Computed values

| formula | symmetry | system | functional | remark | result | experiment |
|---|---|---|---|---|---|---|
| Cs4KRb3Cd8Sb4As4 | P1 | - | DFT (r2SCAN) | - | volume per atom 33.4 Å^3/atom | - |
| BeCdSnPbAs4 | I-4 | - | SOGGA11-X | - | calculated bandgap energy 1.45 eV | - |
| rutile GeO2 | P42/mnm | Te substituting for Ge, 25% Te | hybrid DFT (HSE06) | - | a 4.577 Å; unit-cell parameter c 3.020 Å; mean dopant-site bond length (CN = 6) 2.105 Å; relative change in mean atomic volume 13.71 % | - |
| ScPtGe(001) surface | Pnma | 11.1 Å film | hybrid DFT (HSE06) | doubtful: it includes the strain energy of another functional's geometry | surface energy γ 1.89 J m⁻² | - |
| ScAgSe2(100) surface | P212121 | 6.0 Å film | DFT (PBEsol) | - | electron affinity χ 4.31 eV | - |
| BaSi7P10 | P1 | Te substituting for P (site 3 of 10), 1 in 20 | hybrid DFT (HSE06) | doubtful: it includes the strain energy of another functional's geometry | substitution energy E_sub 1.63 eV | - |
| Ca2Ni3O8(110) surface | C2/m | 15.0 Å film | DFT (r2SCAN) | - | calculated bandgap energy 0.53 eV | - |
| Ti3Pt2NiSi3 | P3m1 | - | DFT (PBEsol) | - | minimum optical phonon frequency ω_min at the Γ point (imaginary modes negative) 83.10 cm⁻¹ | - |
| MgZn3Se3Te | R3m | (11-20) surface, 10.3 Å film | HISS+SOC | - | electron affinity χ 3.30 eV | - |
| SnSSe | F-43m | Br_S, 1 in 16 | vdW-DF-cx | doubtful: it includes the strain energy of another functional's geometry | substitution energy E_sub -0.70 eV | - |
| La2Pd5Ge2 | P4/mmm | neutral Pd_La (12-fold site), 36-atom cell, from the pure elements | PET-OMat-S (machine-learned potential) | - | energy of formation 2.63 eV | - |
| huntite-type LaFe3B4O12 | - | - | PBEsol+U | not the ground state | maximum local spin moment 4.329 Bohr magnetons | - |
| VIn2AlO6 | R3 | - | hybrid DFT (HSE06) | - | calculated largest spacing between adjacent energy levels near the Fermi level 2.438 eV; calculated highest occupied to lowest unoccupied eigenvalue gap 2.438 eV; maximum local spin moment 1.652 Bohr magnetons | - |
| Ba2In5Ga3 | P-4m2 | - | BEEF-vdW | - | density of states within about 0.4 eV of the Fermi energy 0.319 states/eV per atom | - |
| CrCo3 | I4/mmm | - | PBEsol+DMFT | - | calculated bandgap energy 0.00 eV | - |
| HfRhPtIn(100) surface | I-4m2 | 6.3 Å film | DFT (PBEsol) | - | work function 4.26 eV | - |
| MnP-type PtSi | - | - | DFT (PBEsol) | - | a 5.573 Å; cell parameter along the b axis 3.609 Å; unit-cell parameter c 5.923 Å | a = 5.93 Å (oP8, on the paper's own axes) |
| CaCuO2 | P4/mmm | Si substituting for Cu, 1 in 8 | DFT (r2SCAN) | - | substitution energy E_sub -4.60 eV | - |
| Ba2WAlO6 | Fm-3m | Ga_Al, 1 in 4 | MS1 | - | density of states within about 0.4 eV of the Fermi energy 0.471 states/eV per atom | - |
| Sr5Ca2 | C2/m | - | DFT (PBEsol) | - | density of states within about 0.2 eV of the Fermi energy 1.254 states/eV per atom; Hill shear modulus 6.35 GPa; modulus of elasticity (Hill average) 16.47 GPa; ν_VRH 0.297; polycrystalline longitudinal elastic wave velocity vl 2.945 km s⁻¹; transverse wave speed cT in a polycrystalline solid 1.582 km s⁻¹ | - |
| Ca2LaAg2Al7 | R-3m | - | optB88-vdW | doubtful: it includes the strain energy of another functional's geometry | formation energy per atom -0.42 eV per atom | - |
| CuAl2O4 spinel | - | - | N12 | - | density of states within about 0.4 eV of the Fermi energy 0.489 states/eV per atom; spin polarization near the Fermi level -66.87 %; maximum local spin moment 0.584 Bohr magnetons | - |
| Cd2STe | P3m1 | neutral Te_Cd (site 4 of 6), 36-atom cell | hybrid DFT (HSE06) | - | calculated largest spacing between adjacent energy levels near the Fermi level 1.031 eV; calculated highest occupied to lowest unoccupied eigenvalue gap 1.031 eV | - |
| L10 CoNi | - | - | DFT (LDA) | - | volume per atom 10.0 Å^3/atom | - |